Calculated properties

crystal; case; functional; lowest Wiberg bond order from Si to the ligand's carboxyl O; highest Wiberg bond order from Si to the ligand's carboxyl O; Wiberg bond order from Si to hydroxide
[Si(C₃H₂O₄)₂(OH)₂]²⁻(aq); "octahedral, singlet, ligand bound by 4 carboxyl O; ligand, in any protonation state: malonate"; ωB97M-V/SMD//B3LYP-D4 with no outer waters; 0.45; 0.47; 0.61